At the r2SCAN meta-GGA level, the recoil ejection of I from the surface of Si(100)(2×1) with H–Si–Si–H dimers after replacement of H by I to a coverage of 3.4 × 10¹⁴ atoms/cm² (kick along the outward normal to the I atom, which has 1 I-Si bond to the surface and is outermost, 1.18 nm² cell at 0 K) (remark: this method missed its lab check on differences between elements' cohesive energies) shows a frozen-atom removal energy (to take neutral I far away with every atom frozen) of 3.07 eV.
According to HSE06 on r2SCAN geometries, the recoil ejection of Hf from the surface of rearranged form of bare monoclinic HfO2(001), then modified (added HCl: 0.9 per nm²) (kick along the outward normal to the Hf atom, which has 5 Hf-O and 1 Hf-Cl bonds to the surface and lies 1.97 Å below the highest atom, 1.06 nm² cell at 0 K) (remark: not checked against measurements) has a frozen-atom removal energy (to take neutral Hf far away with every atom frozen) of 24.31 eV.
At the RPBE on r2SCAN geometries level, the recoil ejection of Ti from the surface of O-substituted TiN(100) (1.4 O per nm² on N sites), initially bare (kick along the outward normal to the Ti atom, which has 4 Ti-N and 1 Ti-O bonds to the surface and lies 0.20 Å below the highest atom, 0.71 nm² cell at 0 K) (remark: not checked against measurements; the free atom's calculated spin isn't the real one's) shows a frozen-atom removal energy (to take neutral Ti far away with every atom frozen) of 8.35 eV.
According to r2SCAN+rVV10 on r2SCAN geometries, the recoil ejection of MoH from the surface of initially bare Mo(110), then modified (added H: 1.2 per nm²) (kick along the outward normal to the group MoH as a whole with ligands that it shared with its neighbours, which has 10 Mo-Mo and 2 H-Mo bonds to the surface and whose Mo lies 1.11 Å below the highest atom, 0.84 nm² cell at 0 K) (remark: the same calculation in r2SCAN missed its lab check on differences between elements' cohesive energies) has a frozen-atom removal energy (to take neutral MoH far away with every atom frozen) of 8.92 eV.